Calculated properties

Q: What does DFT-r2SCAN give for Y3PtAu2In3 (P-62m, No. 189)?
A: The a-axis lattice constant is 7.733 Å, the c-axis length is 3.890 Å, the mass per unit volume is 9.893 g/cm^3, the average distance from each atom to its closest neighbor is 2.903 Å and the smallest interatomic separation is 2.779 Å.